Simulation summary

Within r2SCAN+SOC, Au_Ag in CaMgAgGa (F-43m) (1 in 8) is found to have a density of states within about 0.4 eV of the Fermi energy of 0.411 states/eV per atom.

Neutral V_Ti (15-fold site) in Ti3SnC (Cmcm) (30-atom cell) was studied in r2SCAN+rVV10, where its density of states within about 0.4 eV of the Fermi energy equals 0.680 states/eV per atom.

H substituting for O (4-fold site) in CaCu2O3 (Pmmn) (4.17% H) was studied in HSE06 hybrid DFT (remark: doubtful: the cells may differ in a second way, such as a distortion that only some of them made, so their differences needn't come from the stated change), where its density of states within about 0.4 eV of the Fermi energy equals 0.153 states/eV per atom.

Within r2SCAN meta-GGA, neutral Sb_i in SrPdSb (P63/mmc) (24-atom cell) (remark: doubtful) is found to have a density of states within about 0.4 eV of the Fermi energy of 0.339 states/eV per atom.

Ba4SrCa2 (R-3m) was studied in HSE06 hybrid DFT, where its density of states within about 0.4 eV of the Fermi energy equals 1.160 states/eV per atom, its Voigt–Reuss–Hill shear modulus equals 6.69 GPa, its isotropic Young's modulus in the Voigt–Reuss–Hill (VRH) scheme equals 16.56 GPa, its elastic constant C11 equals 23.54 GPa, its elastic constant C12 equals 5.31 GPa and its elastic constant C13 equals 2.25 GPa.

Neutral V_W in ZrW2MoS8 (Cm) (24-atom cell) was studied in r2SCAN+SOC (remark: doubtful: the average over energy may be far from the value at the Fermi level itself, and can even change the other way), where its density of states within about 0.4 eV of the Fermi energy equals 0.390 states/eV per atom.

Within r2SCAN meta-GGA, Y_La in La2Pd3AuAs4 (C222) (1 in 6) is found to have a density of states within about 0.4 eV of the Fermi energy of 0.351 states/eV per atom.

Within rev-vdW-DF2, Cl_C (next to 4 Nb and 1 Ta) in TaNbC2 (P-3m1) (1 in 16) is found to have a density of states within about 0.4 eV of the Fermi energy of 0.387 states/eV per atom.

Within HSE06 hybrid DFT, neutral W_Al in W5AlN6 (P3m1) (48-atom cell) is found to have a density of states within about 0.4 eV of the Fermi energy of 0.406 states/eV per atom.

Ti2V3Ir (R-3m) was studied in r2SCAN+SOC, where its density of states within about 0.4 eV of the Fermi energy equals 0.662 states/eV per atom.

Neutral V_Ta in Ta2Pt9Ag (P4/mmm) (24-atom cell) was studied in r2SCAN meta-GGA, where its density of states within about 0.4 eV of the Fermi energy equals 0.700 states/eV per atom.

V6MoRu (P4/mmm) was studied in DFT (PBEsol), where its density of states within about 0.4 eV of the Fermi energy equals 1.020 states/eV per atom.